First-principles data

| compound | symmetry | method | result | measured |
|---|---|---|---|---|
| trigonal LaCrTeO$_{6}$ | P$\bar{3}$1c | r2SCAN+U | K$_{0}$ 147 GPa | - |
| orthorhombic Sr$_{3}$Ni$_{2}$P$_{3}$ | Cmcm | r²SCAN | λ at the reflectance dip 560 nm; R$_{min}$ at the reflectivity dip 37 % | - |
| TlCu2MnS4 | I-42m | r²SCAN | interband contribution to ε$_{2}$ at 3 eV 5.1; interband contribution to ε$_{2}$ at 5 eV 5.1 | - |
| BaNiCr2O8 | R-3 | HSE | calculated band gap E$_{g}$ 3.69 eV | - |
| MnCu4Au5 | P4/mmm | r²SCAN | average Bader volume per Mn atom 10.8 Å3; average Bader volume per Cu atom 10.9 Å3; average Bader volume per Au atom 18.9 Å3 | - |
| Au₂AlBi | R3̄m | r²SCAN | K$_{0}$ 93 GPa | - |
| Rb2LiCmCl6 | Fm-3m | r2SCAN+rVV10 | minimum Li–Cl interatomic distance 2.51 Å; closest curium–chlorine separation 2.67 Å; minimum Rb–Cl interatomic distance 3.67 Å | - |
| monoclinic K$_{2}$Hf$_{2}$S$_{5}$ | C2/c | r2SCAN+rVV10 | average K Bader charge 0.83 e; average Hf Bader charge 2.19 e; average S Bader charge -1.21 e | - |
| orthorhombic Ca$_{2}$GaGe$_{3}$ | Fmmm | r²SCAN | interband contribution to ε$_{2}$ at 3 eV 10; interband contribution to ε$_{2}$ at 5 eV 6.9 | - |
| monoclinic C$_{9}$H$_{11}$NO$_{5}$ | P2$_{1}$ | r2SCAN+rVV10 | average C Bader charge 0.69 e; average H Bader charge 0.07 e; average O Bader charge -1.16 e; average N Bader charge -1.22 e | - |
| Ba4PtSi3 | Pmm2 | r²SCAN | modulus of elasticity in shear 14.7 GPa; E-modulus 38.5 GPa; Poisson ratio 0.31; density 5.43 g cm⁻³; bulk modulus of elasticity 32.6 GPa; universal anisotropy index A^U 0.58 | - |
| cubic RuO$_{4}$ | - | r2SCAN+rVV10 | modulus of elasticity in shear 12.1 GPa; E-modulus 29.4 GPa; Poisson ratio 0.21; density 3.82 g cm⁻³; bulk modulus of elasticity 17.0 GPa; universal anisotropy index A^U 0.02 | RuO4 (monoclinic, C2/c): density = 3.29 g/cm³ (relative density) |
| tetragonal Nb$_{5}$ZnSb$_{2}$ | I4/mcm | r²SCAN | formation energy per atom -0.29 eV/atom | - |
| tetragonal In$_{4}$As$_{3}$Te | I$\bar{4}$2m | r2SCAN+rVV10 | K$_{0}$ 46 GPa | - |
| tetragonal CaCu$_{4}$P$_{3}$ | P4/mmm | r²SCAN | V$_{zz}$(Ca) -0.21 ×10²¹ V/m²; EFG asymmetry parameter η at the Ca site 0.00; abs(C$_{Q}$) for Ca 0.211 MHz; frequency of the uppermost Ca NQR line 0.045 MHz; V$_{zz}$(Cu) 1.06 ×10²¹ V/m²; EFG asymmetry parameter η at the Cu site 0.98 | - |
| V2IBr5 | P1 | r2SCAN+U+rVV10 | conduction-band effective mass at 3° to the b direction 23 m_e | - |